## N_O defect in amorphous InGaZnO4, O site originally coordinated by three In atoms at 2.05, 2.06 and 2.12 Å
HSE06 (relaxed in HSE06) results
remark: a learned potential made the glass; not checked against measurements, and a related check on crystals missed; one site in one model
Ec − ε(−/0): 0.64 eV
ε(−/0) − Ev: 1.80 eV